Computed values

gas-phase oxidative addition Ru(CH3)Cp(CO) + Cl2 → Ru(CH3)CpCl2(CO)
functional: ωB97X-D3(BJ)
Hirshfeld partial charge on the Ru atom of the first reactant: 0.32 e
interatomic distance of the second reactant's Cl–Cl bond involved in the reaction: 1.98 Å
Mayer bond order for the Cl-Cl bond of the second reactant that undergoes reaction: 1.10
partial atomic charge (Hirshfeld) on the reacting chlorine of the second reactant: 0 e